r2SCAN gives Ti$_{2}$Ta$_{4}$C$_{3}$S$_{3}$ (C2/c, No. 15) an average QTAIM charge of Ti of 1.59 e, an average QTAIM charge of Ta of 1.70 e, an average QTAIM charge of C of -2.02 e and an average QTAIM charge of S of -1.31 e.
r2SCAN predicts that LaAu4InAl2 (R-3m) has an absorption cross section per particle volume (C$_{abs}$/V) for a small sphere immersed in water, 400 to 700 nm of 13 μm²/μm³ and an absorption cross section per particle volume (C$_{abs}$/V) for a small sphere immersed in water, 700 to 1350 nm of 4.3 μm²/μm³.
r2SCAN+rVV10 predicts that C$_{8}$H$_{12}$ClCu (P$\bar{1}$, No. 2) has an average QTAIM charge of Cu of 0.67 e, an average QTAIM charge of C of -0.03 e, an average QTAIM charge of H of 0.02 e and an average QTAIM charge of Cl of -0.63 e.
r2SCAN gives La3Ir4Ga2 (C2/m) a total DOS at the Fermi energy calculated with SOC of 0.60 per eV per atom.